Within DD-r2SCAN, F on O's site next to Zr on Hf's site in monoclinic HfO2 (space group P21/c) (in its lowest form at each charge) (remark: the supercell may bias an open shell's anisotropy; not checked against measurements) is found to have a lowest principal value of the force dipole tensor at defect charge q = 0 (positive when it dilates the crystal) of -0.6 eV, an intermediate eigenvalue of the elastic dipole tensor in charge state 0 (positive for lattice expansion) of 4.0 eV and an elastic dipole tensor, max. principal value (q = 0, > 0 for expansion) of 8.8 eV.
A B substitutional on Si adjacent to a Cl substitutional on C (B_Si–Cl_C) in 4H-SiC (in its lowest form at each charge) was studied in DD-r2SCAN (remark: not checked against measurements), where its lowest principal value of the force dipole tensor at defect charge q = 0 (positive when it dilates the crystal) equals 2.7 eV, its intermediate eigenvalue of the elastic dipole tensor in charge state 0 (positive for lattice expansion) equals 7.5 eV and its elastic dipole tensor, max. principal value (q = 0, > 0 for expansion) equals 13.3 eV.
Ca on Al's site next to F on O's site in α-Al2O3 (space group R-3c) (in its lowest form at each charge) was studied in r2SCAN meta-GGA (remark: not checked against measurements), where its lowest eigenvalue of the elastic dipole tensor in charge state -2, with the Fermi level at the VBM (positive for lattice expansion) equals 9.1 eV, its middle principal elastic dipole moment at charge -2, Fermi level at VBM (sign convention: positive expands the crystal) equals 37.1 eV and its highest elastic dipole principal value for the defect with charge -2, Fermi level at the top of the valence band (expansion positive) equals 41.5 eV.
Within r2SCAN meta-GGA, Mg at a substitutional site adjacent to a H interstitial defect (Mg_C–H_i) in cubic diamond (C) (in its lowest form at each charge) (remark: the spin is unsure) is found to have a lowest eigenvalue of the elastic dipole tensor in charge state +1, with the Fermi level at the VBM (positive for lattice expansion) of 31.9 eV, a middle principal elastic dipole moment at charge +1, Fermi level at VBM (sign convention: positive expands the crystal) of 40.3 eV and a highest elastic dipole principal value for the defect with charge +1, Fermi level at the top of the valence band (expansion positive) of 40.3 eV.
C on O's site next to N on O's site in α-quartz SiO2 (space group P3221) (in its lowest form at each charge) was studied in HSE06 hybrid DFT (remark: the supercell may bias an open shell's anisotropy; depends on the cell's size; not checked against measurements), where its lowest principal value of the force dipole tensor at defect charge q = 0 (positive when it dilates the crystal) equals -13.5 eV, its intermediate eigenvalue of the elastic dipole tensor in charge state 0 (positive for lattice expansion) equals -4.5 eV and its elastic dipole tensor, max. principal value (q = 0, > 0 for expansion) equals 3.5 eV.
Within r2SCAN meta-GGA, a F substitutional on O adjacent to a Sc substitutional on Zr (F_O–Sc_Zr) in monoclinic ZrO2 (in its lowest form at each charge) (remark: not checked against measurements) is found to have a lowest principal value of the force dipole tensor at defect charge q = 0 (positive when it dilates the crystal) of -3.2 eV, an intermediate eigenvalue of the elastic dipole tensor in charge state 0 (positive for lattice expansion) of -0.3 eV and an elastic dipole tensor, max. principal value (q = 0, > 0 for expansion) of 1.0 eV.
Interstitial Co in α-quartz GeO2 (space group P3121) (in the lowest form on its migration path) was studied in DFT (PBEsol) (remark: a rival form or path lies close; the supercell may bias an open shell's anisotropy; not checked against measurements), where its lowest eigenvalue of the elastic dipole tensor in charge state +2, with the Fermi level at the VBM (positive for lattice expansion) equals 0.6 eV, its middle principal elastic dipole moment at charge +2, Fermi level at VBM (sign convention: positive expands the crystal) equals 2.4 eV and its highest elastic dipole principal value for the defect with charge +2, Fermi level at the top of the valence band (expansion positive) equals 3.0 eV.